DFT results

| compound | case | functional | remark | quadrupole coupling eQVzz/h of ⁹¹Zr [MHz] | field-gradient asymmetry η |
|---|---|---|---|---|---|
| monoclinic ZrO$_2$ | Nb$_{\mathrm{Zr}}$-V$_{\mathrm{O}}$ pair, charge -1, spin 1, on the O site with 4 Zr at a mean 2.21 Å, about C1 symmetry, nucleus: Zr with 6 O at 2.01 to 2.32 Å, 3.3 Å from the atom with the most spin | DFT-HSE06 | not checked against measurements | -26.1 | 0.83 |